First-principles data

With PBEsol ΔSCF on r2SCAN+rVV10 geometries, we obtain for a Cl atom (bonded to Si, and to Ir of the surface; Cl-Si 2.18 Å, Cl-surface Ir 2.49 Å) of intact adsorbed SiHCl3 on adsorbate-free Ir(111) (at a coverage of 0.98/nm²) (remark: not checked against measurements; partly dissociated, with a bond stretched by over 18%; at best metastable, as a reacted form is lower) a chemical shift of the chlorine 2p3/2 binding energy relative to chlorine bonded to silicon in SiHCl3 vapour, corrected by adding the work function of the adsorbate-free surface of -1.97 eV.

With HSE06 ΔSCF on r2SCAN+rVV10 geometries, we obtain for a Zr atom (bonded to 4 O) of gaseous tetraisopropoxozirconium (Zr(OiPr)4) (isolated molecular species) (remark: its lab check passed, but lacked some of these elements; less sure for a transition metal in a compound) a Zr 3d5/2 core-level shift with respect to Zr bound to 4 Cl atoms in gaseous ZrCl4 of -2.71 eV.